Calculated properties

* AgTi₂NbTe₆ [C2/m]: DFT-r2SCAN D_calc 6.32 g/cc, signed distance to the hull of all other phases (positive above) 70 meV/atom, atomization energy per atom 3.82 eV atom⁻¹, N(EF) 0.34 per eV per atom
* Ti₂Ta₅V₂Ge₃C₆ [P6₃/mmc]: DFT-r2SCAN D_calc 10.31 g/cc, signed distance to the hull of all other phases (positive above) 22 meV/atom, atomization energy per atom 7.10 eV atom⁻¹, N(EF) 0.41 per eV per atom
* Sc₃InO [P6₃/mmc]: DFT-r2SCAN D_calc 4.90 g/cc, signed distance to the hull of all other phases (positive above) 12 meV/atom, atomization energy per atom 5.06 eV atom⁻¹, N(EF) 0.51 per eV per atom
* ZrCo₂Si₂ [I4/mmm]: DFT-r2SCAN D_calc 6.63 g/cc, signed distance to the hull of all other phases (positive above) -51 meV/atom, atomization energy per atom 5.64 eV atom⁻¹, N(EF) 0.41 per eV per atom
* CdIn₃GeN₅ [C222₁]: DFT-r2SCAN D_calc 6.84 g/cc, signed distance to the hull of all other phases (positive above) 37 meV/atom, atomization energy per atom 3.68 eV atom⁻¹
* Mn₇Fe₂Co₃Ni₆ [P4/mmm]: DFT-r2SCAN D_calc 7.78 g/cc, signed distance to the hull of all other phases (positive above) 1 meV/atom, atomization energy per atom 4.39 eV atom⁻¹, N(EF) 0.33 per eV per atom
* ThCuSn [P6₃/mmc]: r2SCAN+rVV10 D_calc 9.77 g/cc, signed distance to the hull of all other phases (positive above) 17 meV/atom, atomization energy per atom 5.16 eV atom⁻¹, N(EF) 0.93 per eV per atom
* hexagonal Y₂O₃ [P3̄m1]: DFT-r2SCAN D_calc 5.54 g/cc, signed distance to the hull of all other phases (positive above) 55 meV/atom, atomization energy per atom 7.17 eV atom⁻¹; vs measured: Y2O3 (Ia-3): density = 5.01 g/cm³ (theoretical density), cohesive energy = 7.257 eV per atom (heats of formation)
* Ni₄RhBe₄Si [P4/m]: DFT-r2SCAN D_calc 6.99 g/cc, signed distance to the hull of all other phases (positive above) 27 meV/atom, atomization energy per atom 4.91 eV atom⁻¹, N(EF) 0.36 per eV per atom
* Sr3Mo4O12 [Im-3m]: DFT-r2SCAN D_calc 5.73 g/cc, signed distance to the hull of all other phases (positive above) 45 meV/atom, atomization energy per atom 5.84 eV atom⁻¹, N(EF) 0.15 per eV per atom
* KY₄CoNi₂C₉ [Pmn2₁]: DFT-r2SCAN D_calc 4.64 g/cc, signed distance to the hull of all other phases (positive above) 79 meV/atom, atomization energy per atom 6.17 eV atom⁻¹, N(EF) 0.28 per eV per atom
* tetragonal Ba₂YTaO₆: DFT-r2SCAN D_calc 7.05 g/cc, signed distance to the hull of all other phases (positive above) -85 meV/atom, atomization energy per atom 6.80 eV atom⁻¹
* HfRe₃CoIr₃ [P6̄m2]: DFT-r2SCAN D_calc 19.44 g/cc, signed distance to the hull of all other phases (positive above) 403 meV/atom, atomization energy per atom 6.95 eV atom⁻¹, N(EF) 0.78 per eV per atom
* SiO₂ [I4̄3m]: DFT-r2SCAN D_calc 1.78 g/cc, signed distance to the hull of all other phases (positive above) 16 meV/atom, atomization energy per atom 6.46 eV atom⁻¹; vs measured: SiO2 (amorphous): density = 2.27 g/cm³ (300 K); SiO2 (phase not stated): cohesive energy = 6.43 eV per atom (heats of formation)
* HfWC₂ [P6₃/mmc]: revTPSS D_calc 14.47 g/cc, N(EF) 0.03 per eV per atom
* Na₃Zn₂Al₃S₈ [P4̄]: DFT-r2SCAN D_calc 2.55 g/cc, signed distance to the hull of all other phases (positive above) 54 meV/atom, atomization energy per atom 3.79 eV atom⁻¹